{"formula": "ferrous sulfate", "sg": "C2/c", "xc": "hybrid DFT (HSE06)", "largest spin moment on one atom [μB]": 3.712, "median energy of the optical transitions [eV]": 13.50, "experimental value": "FeSO4 (CrVO4 type, Cmcm): ordered moment 4.1 μB (for Fe)"}
{"formula": "MnAlBSnO6", "sg": "R3", "case": "on the lattice of HgAlBSnO6", "xc": "r2SCANh", "remark": "doubtful: a control may not isolate what it is meant to, or may not be quite as described", "calculated band gap [eV]": 2.7}
{"formula": "CS14", "sg": "R-3m", "xc": "LDA+SOC", "remark": "doubtful", "hole mass (harmonic mean over directions) [m_e]": 3.239}
{"formula": "Li3In2", "sg": "R-3m", "case": "-0.5% biaxial strain in the (0001) plane", "xc": "LAK", "density of states within about 0.2 eV of the Fermi level [states/eV per atom]": 0.189}
{"formula": "AlBi2Se4", "sg": "R-3m", "case": "on the lattice of InBi2Se4", "xc": "GFN1-xTB (tight binding)", "elastic constant C11 [GPa]": 35.00, "elastic constant C12 [GPa]": 34.90, "elastic constant C13 [GPa]": 3.65, "elastic constant C33 [GPa]": 9.48, "elastic constant C44 [GPa]": 3.50}
{"formula": "Be2Si2PAs3", "sg": "C2", "xc": "TPSS", "formation energy [eV/atom]": -0.3}
{"formula": "Sr3Tl", "sg": "P4/mmm", "case": "on the lattice of Sr3Al", "xc": "hybrid DFT (HSE06)", "calculated band gap [eV]": 0.0}
{"formula": "IrRuZnGa", "sg": "F-43m", "case": "+2% biaxial strain in the (110) plane, other dimensions held", "xc": "DFT (r2SCAN)", "mean distance to the nearest neighbour [Å]": 2.618, "shortest distance from Ga to its first shell of neighbours [Å]": 2.617, "longest distance from Ga to its first shell of neighbours [Å]": 2.658}
{"formula": "ThSi2-type yttrium disilicide", "sg": "I41/amd", "xc": "hybrid DFT (HSE06)", "calculated band gap [eV]": 0.0, "experimental value": "YSi2 (phase not stated): band gap 0 eV (metallic, no gap)"}
{"formula": "IrSn", "sg": "R-3m", "xc": "DFT (r2SCAN)", "density [g/cm³]": 14.41, "mean distance to the nearest neighbour [Å]": 2.751, "lattice constant a [Å]": 3.175, "lattice constant c [Å]": 12.30, "shortest distance from Ir to another atom [Å]": 2.751}
{"formula": "Fe3Ir", "sg": "P4/mmm", "case": "+3.6% biaxial strain in the (001) plane, other dimensions held", "xc": "DFT (r2SCAN)", "magnetic moment [μB/atom]": 2.5}
{"formula": "ZnPd2Ag", "sg": "Fm-3m", "case": "on the lattice of MgPd2Ag", "xc": "DFT (r2SCAN)", "density of states within about 0.2 eV of the Fermi level [states/eV per atom]": 0.205, "mean Fermi velocity [10⁵ m/s]": 9.077}
{"formula": "La3Si2C2", "sg": "I4/mmm", "xc": "hybrid DFT (HSE06)", "density of states within about 0.2 eV of the Fermi level [states/eV per atom]": 0.563}
{"formula": "D022 VPt3", "case": "+2.4% biaxial strain in the (001) plane", "xc": "DFT (PBEsol)", "lattice constant a [Å]": 3.931, "lattice constant c [Å]": 7.596, "density [g/cm³]": 18.00, "mean distance to the nearest neighbour [Å]": 2.733, "shortest distance from Pt to its first shell of neighbours [Å]": 2.733, "longest distance from Pt to its first shell of neighbours [Å]": 2.780, "experimental value": "unstrained VPt3 (TiAl3 type (DO22), I4/mmm): a = 3.86 Å"}
{"formula": "MnO", "sg": "R-3m", "case": "-1.2% biaxial strain in the (0001) plane", "xc": "DFT (PBEsol)", "remark": "doubtful", "mean in-plane stress, positive in tension [GPa]": -3.272}
{"formula": "Ba2MnZnO2SeS", "sg": "P3m1", "case": "no spin", "xc": "DFT (r2SCAN)", "energy relative to the ferromagnetic start [meV per Mn atom]": 3058}